* V2O5 [Pna21]: r2SCAN meta-GGA K0 33 GPa [experiment: V2O5 (Pmmn): bulk modulus = 50 GPa]
* NaCa₂N [P6₃/mmc]: r2SCAN meta-GGA K0 25 GPa